Compound & Space group & Case & Functional & Remark & Result \\
\hline
BaCa$_{2}$I$_{2}$Br$_{4}$ & #5 & - & hybrid DFT (HSE06) & - & computed band gap 5.38 eV \\
Cs$_{2}$LiScCl$_{6}$ & #164 & on the lattice of Cs2LiAlCl6 & DFT (PBEsol) & without LO-TO splitting & ω$_{max}$(Γ) 422 cm^-1 \\
Sr$_{4}$MgTe$_{5}$ & #139 & - & DFT (r2SCAN) & - & density ρ 4.710 g/cm^3; mean nearest-neighbor separation 3.182 Å; length of lattice vector a 4.678 Å; cell parameter along the c axis 32.63 Å; mean bond length between the Mg site and its 6 nearest neighbours 3.214 Å \\
HgZn$_{3}$SeTe$_{3}$ & #25 & - & Stillinger-Weber (force field) & - & incompressibility 58 GPa \\
Sc2AgGa3 & P3m1 & - & DFT (PBEsol) & - & mean density of states in a window of roughly ±0.2 eV centred on E$_{F}$ 0.317 states/eV per atom; arithmetic mean of the Voigt and Reuss shear moduli 55.45 GPa; E$_{Hill}$ 138.2 GPa; C$_{11}$ 174.8 GPa; C$_{12}$ 80.48 GPa; C$_{13}$ 47.75 GPa \\
TaGa & #63 & - & DFT (r2SCAN) & - & length of lattice vector a 3.499 Å; lattice parameter b 9.893 Å; cell parameter along the c axis 3.737 Å; density ρ 12.87 g/cm^3; mean nearest-neighbor separation 2.517 Å \\
NbAs & #109 & +2.4% biaxial strain in the (100) plane & SOGGA11 & - & E(ε) − E(0) 13.44 meV per atom; half-trace of the in-plane stress tensor (compression negative) 5.477 GPa \\
Y$_{8}$Si$_{5}$C & #82 & - & DFT (PBEsol) & - & lowest optical-branch frequency at the BZ center (negative for an imaginary mode) -38.68 cm^-1 \\